{"formula": "NbO₆Sr₂Ti", "sg": "P4/mmm, no. 123", "xc": "LAK", "electronic DOS in a window of about ±0.2 eV centered on the Fermi energy [states/eV per atom]": 0.221}